Calculated properties

monoclinic hafnium dioxide in P21/c, pair made of hafnium-site aluminum and a hydrogen interstitial defect, C1 geometry, q = 0 by RPBE at r2SCAN's lattice => bond length H-O (at the defect) 0.981 Å, distance H···O (to the nearest acceptor that the defect's H faces) 1.964 Å, mean distance from Al to 3 O neighbours (for the defect's Al) 1.907 Å
beta-Ga2O3 in C2/m, interstitial H, charge +1, Cs symmetry by r²SCAN => bond length H-O (at the defect) 1.062 Å, distance H···O (to the nearest acceptor that the defect's H faces) 1.415 Å, net spin moment 0 μB
wurtzite zinc monoxide in P63mc, hydrogen interstitial defect, defect charge +1, point group C3v by HSE06 at r2SCAN's lattice => bond length H-O (at the defect) 0.959 Å
HfZrO4 (hafnium zirconate) in Pc, pair made of zirconium-site yttrium and a hydrogen interstitial defect, polar o-phase, Hf/Zr on alternating (001) planes, q = 0, defect point group C1 by HSE06 at r2SCAN's lattice => bond length H-O (at the defect) 0.969 Å, distance H···O (to the nearest acceptor that the defect's H faces) 2.07 Å
HfSiO4 in I41/amd, Ti on Hf's site next to interstitial H, charge +1, C1 symmetry by r²SCAN => bond length H-O (at the defect) 0.987 Å, distance H···O (to the nearest acceptor that the defect's H faces) 2.02 Å, net spin moment 0 μB
InGaZnO4 (indium gallium zinc oxide) in P2/m, pair made of zinc on the gallium site and a hydrogen interstitial defect, row-ordered Ga/Zn, charge state 0, Cs symmetry by HSE06 at r2SCAN's lattice => bond length H-O (at the defect) 0.968 Å, distance H···O (to the nearest acceptor that the defect's H faces) 1.886 Å
alpha-aluminium oxide in R-3c, pair made of a hydrogen interstitial defect and a native oxygen interstitial, C1 geometry, q = +1 by r²SCAN => bond length H-O (the shortest at the defect, 80-site cell, one k-point) 1.054 Å, distance H···O (to the nearest acceptor that the defect's H faces, 80-site cell, one k-point) 1.339 Å, bond length O-H (the 2nd shortest at the defect, 80-site cell, one k-point) 1.339 Å, net spin moment 0 μB
monoclinic zirconium oxide in P21/c, pair made of a fluorine interstitial defect and a hydrogen interstitial defect, C1 geometry, q = +1 by r²SCAN => bond length H-O (at the defect) 0.971 Å, distance H···O (to the nearest acceptor that the defect's H faces) 1.864 Å, bond length F-O (the shortest at the defect) 2.157 Å, net spin moment 1 μB
alpha-quartz SiO2 in P3221, As on Si's site next to interstitial H, charge 0, C1 symmetry by PBEsol at r2SCAN's lattice => bond length H-O (at the defect) 0.990 Å, distance H···O (to the nearest acceptor that the defect's H faces) 1.666 Å
B1 magnesium monoxide, hydrogen interstitial defect, defect charge +1, point group C3v by RPBE at r2SCAN's lattice => bond length H-O (at the defect) 0.982 Å, distance H···O (to the nearest acceptor that the defect's H faces) 2.181 Å
anatase (titanium(IV) oxide), hydrogen interstitial defect, Cs-symmetric defect, net charge +1 by RPBE at r2SCAN's lattice => bond length H-O (at the defect) 0.980 Å, distance H···O (to the nearest acceptor that the defect's H faces) 2.136 Å
hexagonal La2O3 in P-3m1, interstitial H, charge +1, Cs symmetry by RPBE at r2SCAN's lattice (remark: the structure may be metastable in r2SCAN) => bond length H-O (at the defect) 0.982 Å, distance H···O (to the nearest acceptor that the defect's H faces) 1.965 Å
bixbyite In2O3 in Ia-3, interstitial H next to interstitial O, charge +1, C1 symmetry by r²SCAN => bond length H-O (the shortest at the defect, 80-site cell, one k-point) 1.021 Å, distance H···O (to the nearest acceptor that the defect's H faces, 80-site cell, one k-point) 1.473 Å, bond length O-H (the 2nd shortest at the defect, 80-site cell, one k-point) 1.473 Å, net spin moment 0 μB